Computed values

Formula  System  Theory  Remark  Binding energy to the surface (negative if bound) [eV]
Hf(NMe2)4 adsorbed on β-Si3N4(0001) with 6.0 OH and 6.0 NH per nm²  coverage 0.67 per nm², intact  rev-vdW-DF2//r2SCAN+rVV10  not checked against measurements; the surface is metastable, as it has a lower form; at best metastable, as a reacted form is lower in r2SCAN+rVV10  -0.86